DFT results

compound & symmetry & system & functional & remark & result & expt. \\
\hline
Mg2Pb & Fm-3m & - & r2SCAN meta-GGA & - & shear modulus (Hill average) 29.71 GPa; Young's modulus (Hill average) 71.72 GPa; elastic constant C11 74.98 GPa; elastic constant C12 23.67 GPa; elastic constant C44 32.77 GPa; Poisson's ratio (Hill average) 0.207 & shear modulus 28.4 GPa (Voigt average from measured stiffnesses), Young's modulus 68.2 GPa, C11 71.7 GPa, C12 22.1 GPa, C44 30.9 GPa, Poisson's ratio 0.21 \\
HfS$_6$Zr$_2$ & P-3m1 & +0.75% [1-100]/[11-20] shear strain & r2SCAN+D3(BJ) & - & hole mass (harmonic mean over directions) 0.787 m_e; energy relative to the unstrained cell 0.233 meV/atom; shear stress 0.446 GPa & - \\
F$_4$MgZn & P-42$_1$m & - & DFT-LDA & doubtful & hole mass (harmonic mean over directions) 4.891 m_e & - \\
NbO$_6$Pb$_2$Sc & Pmm2 & - & DFT (PBE) & doubtful: it includes the strain energy of another functional's geometry & formation energy -2.27 eV per atom & - \\
AuSbSe$_2$ & P4mm & - & PBE+D3(BJ) & - & density 8.186 g/cm³; mean distance to the nearest neighbour 2.643 Å; lattice constant a 5.112 Å; lattice constant c 3.700 Å; mean distance from the Se site to its 2 nearest neighbours 2.577 Å & - \\
C & - & free-standing 2D crystal, under an in-plane biaxial strain of -1.6% & PET-OMat-S (machine-learned potential) & without LO-TO splitting & highest zone-center phonon 1652 cm⁻¹ & - \\
cubic perovskite EuO$_3$Ti & - & +1.5% (001) biaxial strain & DFT (PBEsol) & - & largest spin moment on one atom 6.496 μB; energy relative to the unstrained cell 5.977 meV/atom; mean in-plane stress, positive in tension 5.653 GPa & - \\
Hf$_5$N$_7$Zr$_2$ & C2/m & +1% (010) biaxial strain & PET-OMAD-S (machine-learned potential) & - & energy relative to the unstrained cell 3.313 meV/atom; mean in-plane stress, positive in tension 4.583 GPa & - \\
BiNiO$_3$ & R3c & -1% (0001) biaxial strain & DFT (PBEsol) & - & strain normal to the (0001) plane 1.144 % & - \\
Mg$_4$SSe$_2$Te & Pm & - & PET-OMat-S (machine-learned potential) & - & lowest optical phonon at the zone centre (negative if imaginary) 47.36 cm⁻¹ & - \\
CNTaV & P4/mmm & - & PET-MAD-S 1.6 (machine-learned potential) & - & volume 10.0 Å³ per atom & - \\
B1 AsLa & - & ε$_{biax}$ = +4.5% in the (001) plane, all other strains zero & DFT (PBE) & - & lowest optical phonon at the zone centre (negative if imaginary) 75.24 cm⁻¹ & - \\